Computed values

HISS gives cubic WMn2Si (110) [Fm-3m] (slab thickness = 4.1 Å) (remark: doubtful: it includes the strain energy of another functional's geometry) an E_surf of 1.43 J m⁻².